Compound  Symmetry  System  Functional  ΔE_sub [eV]
rhombohedral ordered Ba0.5Sr0.5F2  R-3m  calcium substituting for strontium, sublattice concentration 1/4  GGA-PBE  0.34